{"compound": "tetragonal Ag8NbP7N16(1 0 0) surface", "space_group": "P-4", "method": "r²SCAN", "remark": "may be polar", "surface energy [J/m²]": 1.4}
{"compound": "YHfRe3Os", "space_group": "P63mc", "system": "(10-12) surface", "method": "r²SCAN", "surface energy [J/m²]": 2.7}
{"compound": "RbK2NaMg6Sn2O12", "space_group": "Cmcm", "system": "(001) surface", "method": "band alignment in G0W0 (on r2SCAN's bands)", "ionisation energy by G0W0 at the most stable face [eV]": 2.90, "electron affinity by G0W0 [eV]": -3.33}
{"compound": "rhombohedral Sc8HfB12N2F", "space_group": "R3m", "method": "GGA-PBEsol", "remark": "the magnetic order is undecided", "largest atomic moment [μB]": 0.14, "magnetisation [T]": 0.03, "size of the spin polarisation at Fermi level [%]": 4}